Q: What does PET-OMat-S (machine-learned potential) give for tetragonal SiTiV (P4/nmm)?
A: The formation energy per atom is -0.66 eV/atom.

Task: estimate the r2SCAN+D3(BJ)-ATM result for Lu2InGaN4 (Amm2).
Answer: frequency of the lowest Γ-point optical mode (negative values denote imaginary frequencies) 70.89 1/cm, direction-averaged optical dielectric constant 6.286 and polarization-averaged long-wavelength refractive index 2.507

Q: What does CHGNet 0.3.0 (machine-learned potential) give for tetragonal niobium arsenide (I4$_1$md) (-1% biaxial strain in the (110) plane)?
A: The frequency of the lowest Γ-point optical mode (negative values denote imaginary frequencies) is 77.87 1/cm.

Q: What does rSCAN give for rhombohedral CrNY$_2$ (R$\bar{3}$m)?
A: The density of electronic states g(E) within roughly 0.2 eV on either side of the Fermi level is 0.521 states/eV per atom, the mean Fermi velocity ⟨v$_F$⟩ is 3.214 10⁵ m/s, the spin polarization near E$_F$ is 13.15 % and the largest single-site spin moment (m$_{max}$) is 3.954 Bohr magnetons.

Task: estimate the WC result for rhombohedral BiInS$_2$ (R3m).
Answer: calculated direct band gap 0.428 eV

Task: estimate the SG4 result for tetragonal Au$_3$Mg$_2$Sc$_2$Zn (P$\bar{4}$m2).
Answer: cell volume per atom 17.8 Å3/atom

Q: What does r²SCAN give for Ta2Si (I4/mcm) (-1.2% biaxial strain in the (110) plane) (remark: without LO-TO splitting)?
A: The highest optical phonon frequency at Γ is 458 1/cm.

Task: estimate the r²SCAN result for trigonal AgIrS$_2$ (P$\bar{3}$m1).
Answer: CBM effective mass 0.28 m_e

Q: What does HSE06 give for monoclinic C$_4$CaN$_4$PbS$_4$ (C2)?
A: The calculated direct band gap is 3.918 eV.

Q: What does r²SCAN give for Ga5PN3Sb (R3m)?
A: The density of electronic states g(E) within roughly 0.2 eV on either side of the Fermi level is 0.135 states/eV per atom.

Task: estimate the PET-OMat-S (machine-learned potential) result for rhombohedral H$_6$RhSc (R$\bar{3}$m).
Answer: G$_{VRH}$ 34.37 GPa, VRH Young's modulus 90.15 GPa, C11 183.7 GPa, C12 36.87 GPa, C13 23.61 GPa and C33 182.1 GPa

Task: estimate the r²SCAN result for orthorhombic B$_4$Zr$_3$ (Immm).
Answer: electron-phonon interaction constant lambda 0.319 and electron mean free path at room temperature 7.519 nm

Task: estimate the rVV10 result for Mg3InAlS6 (R3m).
Answer: C13 40.43 GPa, C33 99.71 GPa, C44 12.81 GPa and Poisson's ratio ν$_H$ in the Hill approximation 0.373

Q: What does PBEsol give for monoclinic BeMg$_3$S$_3$Se (Cm)?
A: The formation energy per atom is -1.21 eV/atom.

Task: estimate the PET-MAD-S 1.6 (machine-learned potential) result for trigonal As$_3$Ga$_5$InSb$_3$ (P3m1) (+0.8% biaxial strain in the (0001) plane) (remark: without LO-TO splitting).
Answer: highest optical phonon frequency at Γ 260 1/cm

Q: What does r²SCAN give for LaScIn2O6 (R-3) (-1.6% uniaxial strain along [11-20])?
A: The calculated band gap is 3.43 eV.

Task: estimate the PBEsol result for rhombohedral HfNiTiW$_3$ (R3m).
Answer: isotropic aggregate V$_P$ 4.759 km s⁻¹, transverse sound velocity v$_t$ of the polycrystalline aggregate 2.338 km s⁻¹ and Debye temperature (elastic) 308.6 K

Q: What does LDA give for BaAg2SiTe3Se (Cm) (remark: doubtful: it includes the strain energy of another functional's geometry)?
A: The formation energy per atom is -0.53 eV/atom.

Q: What does BEEF-vdW give for trigonal C$_4$SiTiW$_2$ (P3m1) (-1% biaxial strain in the (0001) plane)?
A: The cell volume per atom is 12.3 Å3/atom.

Q: What does HISS give for hexagonal AlMoTi (P6$_3$/mmc) (on the lattice of TiNbAl)?
A: The calculated band gap is 0.00 eV.

Q: What does TM give for strontium pyroantimonate weberite?
A: The formation energy per atom is -2.31 eV/atom.

Q: What does PBEsol give for monoclinic Cd$_3$MgS$_2$SeTe (Pm)?
A: The isotropic aggregate V$_P$ is 3.857 km s⁻¹, the transverse sound velocity v$_t$ of the polycrystalline aggregate is 1.766 km s⁻¹ and the Debye temperature (elastic) is 196.8 K.

Q: What does PET-OMAD-S (machine-learned potential) give for orthorhombic AsGa$_3$PSb (C222$_1$)?
A: The G$_{VRH}$ is 37.12 GPa, the VRH Young's modulus is 92.90 GPa, the Poisson's ratio ν$_H$ in the Hill approximation is 0.251, the calculated Vickers hardness (empirical relation) is 5.606 GPa, the isotropic aggregate V$_P$ is 4.655 km s⁻¹ and the transverse sound velocity v$_t$ of the polycrystalline aggregate is 2.684 km s⁻¹.

Q: What does SevenNet-l3i5 (machine-learned potential) give for cubic KLiO$_6$Ta$_2$ (Fm$\bar{3}$m)?
A: The formation energy per atom is -2.61 eV/atom.